Co6N (P-31m) was studied in r²SCAN, where its magnetic moment equals 1.59 μB per atom. tetragonal CaVIrGe2 (I-4m2) was studied in HISS, where its magnetic moment equals 0.40 μB per atom. Within r²SCAN, orthorhombic Fe13Ga3 (Amm2) (at p = 5 GPa) is found to have a magnetic moment of 2.07 μB per atom. Within LDA+SOC, 1T-vanadium ditelluride ((0001)-plane biaxial strain: +3%) is found to have a magnetic moment of 0.27 μB per atom.